crystal & system & functional & remark & result \\
\hline
COOH adsorbed on Ru(10-15) & - & r2SCAN+rVV10//rev-vdW-DF2 & the same calculation in rev-vdW-DF2 missed its lab check & formation energy relative to H$_{2}$O(g), CH$_{4}$(g) and H$_{2}$(g) 0.87 eV \\
O vacancy near the amorphous HfO$_{2}$/amorphous InGaZn$_{4}$O$_{7}$ interface & 4.3 Å deep in a-HfO$_{2}$ from interface 2, bonded to 4 Hf, for E$_{F}$ at the valence band edge of a-InGaZn$_{4}$O$_{7}$ and O$_{2}$ molecules as the reservoir & DFT-HSE06 & one site in one model; not converged with the cell's size; a lower structure may be missing; not checked against measurements & defect formation energy E$_{f}$ for q = +2 -2.29 eV \\